With r2SCAN, we obtain for an O atom (bonded to 2 In and 1 Ga; 3.07 Å from the defect) at an O vacancy holding one H (charge +1; as H on metal; the missing O was bonded to 1 In, 1 Ga and 2 Zn; nearest metals Ga at 1.7 Å, In at 2.2 Å, Zn at 2.9 Å, Zn at 3.0 Å and Zn at 3.0 Å) in amorphous oxide with a metal composition of In:Ga:Zn = 3:1:2 (remark: not checked against measurements; a learned potential made the glass; includes a lasting rearrangement of the glass; without the cell's charged background, about 0.2 eV higher per unit of positive charge; with the core hole its sign may differ) an O 1s binding energy shift without final-state effects, relative to the O average in the defect-free film of -0.11 eV and an initial-state contribution to the O 1s binding energy shift, referenced to the same atom with no defect present of 0.18 eV.